Calculated properties

We ran Boltzmann equation in r²SCAN on TmHO [F4̄3m] (temperature: 300) and found that its BTE-calculated mean phonon thermal conductivity κph at 300 K using the r²SCAN functional is 37.02 W m-1 K-1, its r2SCAN phonon thermal conductivity κph in the direction of poorest heat conduction at 300 K is 37.0 W m-1 K-1, its ratio of maximum to minimum directional lattice thermal conductivity at 300 K from the Boltzmann transport equation with the r2SCAN functional is 1.00, its mean relative phonon linewidth at 300 K (BTE, r2SCAN) is 0.87 % and its fraction of the phonon thermal conductivity carried by interband tunneling at 300 K (r2SCAN BTE) is 0.23 %.
When silver metagermanate [P2₁2₁2₁] (temperature: 300) is calculated with Boltzmann equation in r²SCAN, the BTE-calculated mean phonon thermal conductivity κph at 300 K using the r²SCAN functional is 1.43 W m-1 K-1, the lattice thermal conductivity along the least conductive direction at 300 K (BTE, r2SCAN) is 1.17 W m-1 K-1, the ratio of maximum to minimum directional lattice thermal conductivity at 300 K from the Boltzmann transport equation with the r2SCAN functional is 1.40, the mode-averaged phonon linewidth normalized by frequency at 300 K with the r2SCAN meta-GGA is 4.2 % and the off-diagonal share of κ_lat at 300 K with the r2SCAN meta-GGA is 27 %.
We ran Boltzmann equation in r²SCAN+rVV10 on HgTe₅ [P3₂21] (temperature: 300) and found that its BTE-calculated mean phonon thermal conductivity κph at 300 K using the r²SCAN functional is 0.53 W m-1 K-1, its lattice thermal conductivity along the least conductive direction at 300 K (BTE, r2SCAN) is 0.47 W m-1 K-1, its ratio of maximum to minimum directional lattice thermal conductivity at 300 K from the Boltzmann transport equation with the r2SCAN functional is 1.39, its mean relative phonon linewidth at 300 K (BTE, r2SCAN) is 3.24 % and its fraction of the phonon thermal conductivity carried by interband tunneling at 300 K (r2SCAN BTE) is 20.07 %.
We ran Boltzmann equation in r²SCAN+rVV10 on hafnium molybdate [C2/m] (temperature: 300) and found that its BTE-calculated mean phonon thermal conductivity κph at 300 K using the r²SCAN functional is 2.35 W m-1 K-1, its lattice thermal conductivity along the least conductive direction at 300 K (dispersion-corrected r2SCAN) is 1.56 W m-1 K-1, its ratio of maximum to minimum directional lattice thermal conductivity at 300 K from the Boltzmann transport equation with the r2SCAN functional is 2.11, its mean relative phonon linewidth at 300 K (dispersion-corrected r2SCAN) is 4.3 % and its fraction of the phonon thermal conductivity carried by interband tunneling at 300 K (r2SCAN BTE) is 16.00 %.
When PbGe₂Te₃ [P3m1] (temperature: 300) is calculated with Boltzmann equation in r²SCAN+rVV10, the BTE-calculated mean phonon thermal conductivity κph at 300 K using the r²SCAN functional is 1.08 W m-1 K-1, the lattice thermal conductivity along the least conductive direction at 300 K (BTE, r2SCAN) is 0.74 W m-1 K-1, the ratio of maximum to minimum directional lattice thermal conductivity at 300 K from the Boltzmann transport equation with the r2SCAN functional is 1.69, the mean relative phonon linewidth at 300 K (BTE, r2SCAN) is 3.80 % and the fraction of the phonon thermal conductivity carried by interband tunneling at 300 K (r2SCAN BTE) is 17.00 %.
When Be₄CdTe₅ [P4̄m2] (temperature: 300) is calculated with Boltzmann equation in r²SCAN+rVV10, the BTE-calculated mean phonon thermal conductivity κph at 300 K using the r²SCAN functional is 10.74 W m-1 K-1, the lattice thermal conductivity along the least conductive direction at 300 K (dispersion-corrected r2SCAN) is 4.08 W m-1 K-1, the κ_lat anisotropy (most conductive over least conductive direction) at T = 300 K in r2SCAN with a dispersion correction is 3.5, the mean relative phonon linewidth at 300 K (dispersion-corrected r2SCAN) is 0.6 % and the fraction of the phonon thermal conductivity carried by interband tunneling at 300 K (r2SCAN BTE) is 1.39 %.
When AuAsTe [C2/c] (temperature: 300) is calculated with Boltzmann equation in r²SCAN+rVV10, the BTE-calculated mean phonon thermal conductivity κph at 300 K using the r²SCAN functional is 3.68 W m-1 K-1, the lattice thermal conductivity along the least conductive direction at 300 K (BTE, r2SCAN) is 1.88 W m-1 K-1, the ratio of maximum to minimum directional lattice thermal conductivity at 300 K from the Boltzmann transport equation with the r2SCAN functional is 2.61, the mean relative phonon linewidth at 300 K (BTE, r2SCAN) is 0.85 % and the fraction of the phonon thermal conductivity carried by interband tunneling at 300 K (r2SCAN BTE) is 1.60 %.
We ran Boltzmann equation in r²SCAN on beryllium tungstate [I4₁/amd] (temperature: 300, grain: 20) and found that its BTE-calculated mean phonon thermal conductivity κph at 300 K using the r²SCAN functional is 22.67 W m-1 K-1, its lattice thermal conductivity along the least conductive direction at 300 K (BTE, r2SCAN) is 20.08 W m-1 K-1, its ratio of maximum to minimum directional lattice thermal conductivity at 300 K from the Boltzmann transport equation with the r2SCAN functional is 1.19, its mean relative phonon linewidth at 300 K (BTE, r2SCAN) is 1.24 %, its fraction of the phonon thermal conductivity carried by interband tunneling at 300 K (r2SCAN BTE) is 2.40 % and its mean phonon thermal conductivity κph at 300 K and 20 nm grain size calculated with the r2SCAN functional is 6.7 W m-1 K-1.